Crystal & Symmetry & Method & avg. NN distance at the W site (6 neighbors) [Å] \\
\hline
ZrWS4 & Cm & r²SCAN+D3(BJ) & 2.433 \\
Ta2WCN2 & Pm & r2SCAN & 2.144 \\
HfW4S10 & C2/m & r²SCAN+rVV10 & 2.449 \\
HfZr2WN4 & P2/m & r2SCAN & 2.241 \\